Zn3Te2Se [Cc]
functional: Boltzmann equation in r2SCAN
wave-like tunneling fraction of the lattice thermal conductivity at 300 K from the Boltzmann transport equation with r2SCAN: 1.49 %
ratio of largest to smallest principal lattice thermal conductivity at 300 K from the phonon Boltzmann equation at the r²SCAN level: 1.13
lattice contribution to the thermal conductivity along the least conducting axis at 300 K, calculated by solving the BTE with the r²SCAN functional: 9.50 W/mK
r2SCAN BTE mode-averaged phonon linewidth normalized by frequency at 300 K: 0.91 %
lattice thermal conductivity (κ_xx + κ_yy + κ_zz)/3 at 300 K (r2SCAN, BTE): 10.23 W/mK

CrSi2-type tantalum digermanide
functional: linear response in r2SCAN
λ_ep (r2SCAN): 0.61

Cu3Nb2O8 [P-1]
functional: r2SCAN+U
calculated E_P at the smallest direct gap: 0.00 eV
calculated absorption onset relative to the band gap: 0.25 eV
589 nm birefringence: 0.387
refractive index at 589 nm: 2.63

Al3Nd2Ru [P6_3/mmc]
functional: r2SCAN+rVV10
elastic shear modulus: 57 GPa
Young's modulus E: 142 GPa